DFT results

AuCuS in Cmcm
functional: PBEsol
formation energy per atom: -0.08 eV/atom

Al$_2$Ga$_2$N$_3$As in Pmm2
functional: LAK
remark: doubtful: it includes the strain energy of another functional's geometry
formation energy per atom: -0.70 eV/atom